Simulation summary

polar Pca2₁ phase of Hf0.5Zr0.5O2 with 6.25 cat.% Mg and 12.5 cat.% Ta, zero stress, one Hf13Zr13Ta4Mg2O64 special quasirandom structure (SQS) by r²SCAN (remark: not checked against measurements) => average ion-clamped dielectric constant ε∞ 4.88